At the PET-OMAD-S (machine-learned potential) level, Mo3Bi (space group Pm-3n) shows an aggregate compressional wave velocity VP of 5.132 km/s, a transverse sound velocity vt of the polycrystalline aggregate of 2.593 km/s and a θD from elastic constants of 337.2 K.